Calculated properties

r2SCAN+rVV10 gives C10H4F2 in P21/c a conduction-band effective mass at 28° from [101] of 1.1 m_e, an effective mass mn* for electrons 36° away from the a axis of 3.3 m_e and a b-axis electron effective mass of 3.7 m_e.

r²SCAN predicts that ordered LiSn0.5Si0.5S2 in Cm, no. 8 has a me* at 9° from c of 0.33 m_e, a b-axis electron effective mass of 1.1 m_e and an electron effective mass m* along a direction tilted 9° from the reciprocal axis a* of 2.3 m_e.